Calculated properties

bare Cu(110), ordered monolayer of the carboxylic acid C11H5F17O2 (R-COOH → RCOO* + ½ H2, R = 1H,1H,2H,2H-perfluorodecyl), 3.19 molecules per nm², 2 per cell; BEEF-vdW on rev-vdW-DF2 geometries (remark: this kind of calculation missed its lab check; such changes were mostly too negative; a thicker slab binds a little more weakly); work-function modification Δϕ due to the coating 1.40 eV
bismuth (R-3m, rhombohedral), (10-11) cleavage, A7 crystal structure, cut where the interlayer distance is 2.01 Å; PBEsol on rescaled r2SCAN geometries (remark: not checked against measurements); unrelaxed work of separation (both surfaces combined) 1.217 J m-2; ideal cleavage strength (rigid separation, estimated at the opening where the r2SCAN stress peaks) 7.14 GPa
O vacancy near the interface of SiO2 on the polar faces of Al0.25Ga0.75N, 1.4 Å into the amorphous SiO2 from interface 1, the metal face, (0001), of Al0.25Ga0.75N against SiO2, total charge +1, reaction: H in the O vacancy → the vacancy + H on a nearby anion; r²SCAN (remark: one path at one site in one model; the products have a lower arrangement; not checked against measurements); activation energy for the reverse reaction, Ea,r 1.68 eV; ΔE = E_final − E_initial 1.22 eV
N2 Ta1 Ti1 (I41/amd, tetragonal), In(i), alloy with ordered site occupancies; optB86b-vdW on r2SCAN geometries (remark: not checked against measurements; it pushes an atom of Ti off its site); dissolution energy of In, referenced to bulk In 12.63 eV
gaseous Nb((CH3)3CN)(N(CH3)2)3, at 10 Pa with 100 Pa N2 as the bath gas; unimolecular rate theory on ωB97M(2)//PBE0-D3(BJ) (remark: the same calculation in ωB97M-V missed its lab check on main-group rates); upper bound on the total one-step unimolecular decomposition rate constant, as log10(k/s⁻¹), at 300 °C -2.0; upper bound on the total one-step unimolecular decomposition rate constant, as log10(k/s⁻¹), at 400 °C 1.1
α-quartz silica (P3221, trigonal), Zr(Si)-Zr(Si), charge +1, spin 1/2, about C1 symmetry, nucleus: Si with 4 O at 1.60 to 1.62 Å, 3.26 Å from the atom with the most spin; DD-PBE0 on HSE06 geometries (remark: the isotropic part lacks core polarization); isotropic hyperfine interaction with the ²⁹Si nucleus 1.37 MHz; axial spin-dipolar term b of the ²⁹Si A-tensor (A∥ = a_iso + 2b) -0.45 MHz
4H-silicon carbide, F(C)-Ge(Si), 4H polytype, charge +1, on the C site with 4 Si at 1.89 Å and the Si site with 4 C at 1.89 to 1.90 Å, atom: C with 3 Si at 1.88 to 1.91 Å and 1 Ge at 2.05 Å, 2.0 Å from the defect; r2SCAN ΔSCF (remark: such values missed their lab check); C 1s XPS chemical shift vs. the equivalent site in the defect-free crystal 0.48 eV; C 1s XPS chemical shift vs. the mean of all carbon sites in the defect-free crystal 0.51 eV; initial-state contribution to the C 1s core-level shift relative to the same site in the perfect crystal 0.73 eV; final-state relaxation contribution to the C 1s BE shift from the perfect-lattice value at the same site -0.25 eV
CF2 on F-capped TiN(111), one full F layer on the next layer's N sites, coverage 1.08 × 10¹⁴ cm⁻², molecular state; r2SCAN+rVV10 (remark: an idealized termination; a bond of the surface opens); distortion energy of the surface on adsorption 1.38 eV; molecular deformation energy on adsorption 0.01 eV; ΔE_int of the deformed adsorbate and slab -1.72 eV; dispersion component of the adsorption energy from the nonlocal correlation functional -0.25 eV; ΔZPVE upon adsorption 0.08 eV; maximum harmonic frequency of the adsorbate 1158 cm^-1
CH3OH(ads) → CH2OH(ads) + H(ads) on HfSi(210) (Si termination, b < c < a setting); optB88-vdW//rev-vdW-DF2 (remark: not checked against measurements); ΔE of reaction with adsorbates at infinite separation 0.74 eV
tetragonal perovskite barium titanate, Zn(Ti), optimal growth conditions for doping, Zn at -2.18 eV and Ti at -8.88 eV on a chemical-potential scale where the pure elements are 0; r2SCAN with HSE06 band edges (remark: the perfect host is probably unstable at 0 K; not checked against measurements); formation energy at the VBM for charge state 0 2.43 eV
CHCHCCHCHCHC/Rh(100) adsorption system; rev-vdW-DF2; d(C_ads–Rh_surf), shortest 2.01 Å; longest carbon-carbon bond length in the adsorbate 1.46 Å
rupture of the Si–H bond in SiH2(OH)-H on reaction with F⁻ in aqueous medium, plus 3 explicit H2O, etchant conc. 1 M, proceeding associatively; PBE0-D3(BJ)/SMD//B3LYP-D4 (remark: this method missed its lab check; the change with temperature is unreliable); base-10 logarithm of the per-bond Eyring rate in s⁻¹ at 80 °C and an etchant concentration of 1 mol L⁻¹ -1.3
diffusion of the Ni vacancy in bulk Pnma NiSi; RPBE (remark: the same calculation in r2SCAN missed its lab check); E_mig 1.83 eV
uncovered AlN(10-10), band of the Al-N stretch of N bonded to Al and two C (one mode per cell) at the reacting site after the step Hf(NMe2)4 → Hf(NMe2)3* + NMe2*, simulation cell of 0.9 nm²; r2SCAN+rVV10 (remark: the product may have lower forms; less sure, as it couples to atoms that were held); share of the assigned vibration in the band 41 %
atomic boron on Ir(100), B areal density 1.7 nm⁻², minimum-energy site; RPBE on rescaled rev-vdW-DF2 geometries (remark: the same calculation in rev-vdW-DF2 missed its lab check on pure metals; the real surface reconstructs, unlike this one); adsorption energy for BH3(g) + * → B* + 3/2 H2(g) (negative if exothermic) -2.22 eV
polar orthorhombic hafnium oxide (Pca21, orthorhombic), F(O)-H(i), charge -2, at a 3-fold site of O, C1 symmetry, atom: the defect's F, with 1 H, 3 Hf and 5 O as neighbours; r²SCAN; largest eigenvalue of the on-site force-constant matrix (all other atoms held fixed) 11.9 eV/Å²; on-site force constant along the intermediate principal axis (all other atoms fixed) 8.66 eV/Å²; smallest eigenvalue of the on-site force-constant matrix with all other atoms held fixed 5.30 eV/Å²
Pb-doped GaN (P63mc, 1.39% of Ga sites substituted, 6.1×10²⁰ cm⁻³), periodic neutral impurities, r2SCAN lattice of the undoped host, spin-orbit coupling neglected; TASK on r2SCAN geometries (remark: not checked against measurements); calculated VBM-referenced mean energy of the in-gap impurity band (IB) for minority spin 2.90 eV; calculated E_min − EV for the minority-spin impurity band in the band gap 2.60 eV; calculated highest energy of the dopant-induced gap band in the minority spin channel with respect to the VBM 2.97 eV; electron filling of the in-gap impurity band (minority spin) 0.0 %; Pb contribution to the minority-spin impurity band in the band gap 30 %; percentage of the dopant-induced minority-spin band in the gap residing on the atoms next to lead 49 %
Al8 As7 Sb1 (F-43m, cubic), Bi(Sb), alloy with ordered site occupancies; DD-RSH-CAM (remark: a further charge may be stable); only thermodynamically stable charge state 0.00 e
bare GaP(110) surface, neutral S atom on P's site, surface supercell of 1.25 nm²; HSE06-D3(BJ)//r2SCAN+rVV10 (remark: r2SCAN+rVV10 missed its lab check; its electronic state is in doubt; may include the trapping of the dopant's carrier); ΔE_seg(L6→L1, the top layer), negative for favourable segregation -1.07 eV; segregation energy from the sixth atomic layer to the second atomic layer, negative if favourable -0.40 eV; E(layer 3) − E(layer 6) -0.33 eV; segregation energy from layer 6 to layer 4, negative if favorable -0.26 eV
amorphous gallium zinc oxide with an atomic Ga:Zn ratio of 2:1, O atom (bonded to 2 Ga and 1 Zn; 3.42 Å from the defect) at interstitial H (charge +1; as a hydroxyl; nearest metals Ga at 2.4 Å, Zn at 2.5 Å, Zn at 2.6 Å, Ga at 2.7 Å and Ga at 3.0 Å); r²SCAN (remark: such values missed their lab check; a learned potential made the glass; includes a lasting rearrangement of the glass); C_Q(¹⁷O) 6.01 MHz; electric field gradient asymmetry parameter 0.43
the gas-phase protolysis SiHClI2 + HCl → SiCl2I2 + H2; transition-state theory with Eckart tunneling on ωB97M-V//ωB97X-D3(BJ) (remark: this method missed its lab check on rates); log10(k∞/k_coll) at 100 °C -28.6; log10(k∞/k_coll) at 200 °C -23.5; log10(k∞/k_coll) at 300 °C -20.1; log10(k∞/k_coll) at 400 °C -17.7
gaseous CoCl2(NCMe), name: (acetonitrile)dichlorocobalt; G0W0@ωB97X-D3(BJ)//ωB97X-D3(BJ) (remark: not checked against measurements); binding energy of occupied level 25, counted from the highest, with levels of like energy grouped 26.5 eV; binding energy of occupied level 26, counted from the highest, with levels of like energy grouped 30.7 eV
amorphous 2:3:1 indium-gallium-zinc oxide, In atom (bonded to 5 O; to 6 O without the defect; 3.18 Å from the defect) at interstitial H (charge -1; as H on metal; nearest metals In at 1.8 Å, Ga at 1.9 Å, In at 2.5 Å, Zn at 2.6 Å and In at 3.2 Å); HSE06 on r2SCAN geometries (remark: such values missed their lab check, which had only other elements; a learned potential made the glass; usually not the lowest form at this charge); C_Q(¹¹⁵In) -209 MHz
periclase (magnesium oxide), B(Mg)-V(O), charge +2, Cs symmetry, local vibrational mode: the highest of 4; r²SCAN; fraction of the mode's kinetic energy localized on the defect's B atom 0.74; mode kinetic energy fraction on O at 1.40 Å from the defect's B 0.15; mode kinetic energy fraction on O at 1.41 Å from the defect B atom (higher value of 2 such neighbors) 0.04; fraction of the mode's kinetic energy on an O atom 1.41 Å from the defect's B (smaller fraction of 2 such atoms) 0.04; displacement angle θ relative to ⟨111⟩ (defect B) 21 °